r2SCAN predicts that an In atom (neighbours O at 2.06, 2.10, 2.12, 2.14 and 2.32 Å; nearest metal In at 3.16 Å; 2.47 Å from the defect) at an O vacancy (charge +2; the missing O was bonded to 3 In; nearest metals In at 2.3 Å, In at 2.5 Å, In at 2.8 Å, In at 3.2 Å and In at 3.2 Å) in indium zinc oxide (amorphous, 5 In per 1 Zn) (remark: such values missed their lab check, which had only other elements; a learned potential made the glass) has a QCC C_Q for In-115 of 165 MHz and an electric-field-gradient (EFG) asymmetry η of 0.71. LAK on r²SCAN geometries predicts that an In atom (bonded to 5 O; 2.90 Å from the defect) at interstitial H (charge -1; as a hydroxyl; nearest metals Zn at 2.6 Å, In at 2.9 Å, In at 2.9 Å, Ga at 3.0 Å and In at 3.1 Å) in amorphous multicomponent oxide with In, Ga and Zn cations in a mole ratio of 3:1:1 (remark: such values missed their lab check, which had only other elements; a learned potential made the glass; it may ionize in a larger cell; metals trap two of the electrons, and in HSE06 such forms are almost never as stable as charge +1) has a QCC C_Q for In-115 of 233 MHz. r2SCAN predicts that an In atom (bonded to 5 O; 3.75 Å from the defect) at interstitial H (charge -1; as a hydroxyl; nearest metals In at 2.4 Å, In at 2.7 Å, In at 2.7 Å, In at 3.3 Å and In at 3.4 Å) in indium zinc oxide (amorphous, 2 In per 1 Zn) (remark: such values missed their lab check, which had only other elements; a learned potential made the glass; it may ionize in a larger cell; metals trap two of the electrons, and in HSE06 such forms are almost never as stable as charge +1; the sign means little, as η is near 1) has a QCC C_Q for In-115 of -228 MHz and an electric-field-gradient (EFG) asymmetry η of 0.93.